Calculated properties

Within DFT (r2SCAN), an In atom (with a share of the trapped electrons; neighbours O at 2.10, 2.19, 2.30, 2.37 and 2.59 Å; nearest metal In at 2.90 Å; 1.7 Å from the defect) at an O vacancy (charge 0; the missing O was bonded to 2 In and 1 Ga; nearest metals In at 1.7 Å, In at 1.8 Å, Ga at 2.2 Å, In at 3.6 Å and Zn at 3.8 Å) in amorphous indium gallium zinc oxide with an atomic ratio of In:Ga:Zn = 10:1:1 (remark: not checked against measurements; a learned potential made the glass; it may ionize in a larger cell; with the core hole its sign may differ) is found to have an In 1s binding energy shift without final-state effects, relative to the In average in the defect-free film of 0.15 eV and an initial-state In 1s core-level binding energy shift relative to the same atom in the defect-free structure of 0.50 eV. Within DFT (r2SCAN), an In atom (bonded to 3 O and 1 H; to 4 O without the defect; 1.80 Å from the defect) at an O vacancy holding two H (charge +2; as one H on metal and a hydroxyl; the missing O was bonded to 1 In, 1 Ga and 2 Zn; nearest metals In at 2.0 Å, Zn at 2.2 Å, Zn at 2.4 Å, Ga at 2.6 Å and Zn at 3.5 Å) in amorphous indium gallium zinc oxide with an atomic ratio of In:Ga:Zn = 1:1:2 (remark: not checked against measurements; a learned potential made the glass; includes a lasting rearrangement of the glass; without the cell's charged background, about 0.2 eV higher per unit of positive charge; with the core hole its sign may differ) is found to have an In 1s binding energy shift without final-state effects, relative to the In average in the defect-free film of 0.76 eV and an initial-state In 1s core-level binding energy shift relative to the same atom in the defect-free structure of 0.29 eV.